Calculated properties

## Ge3Si5 (Amm2), +2% biaxial strain in the (100) plane, other dimensions held
Tersoff (force field) results
lowest optical phonon at the zone centre (negative if imaginary): 124.3 cm⁻¹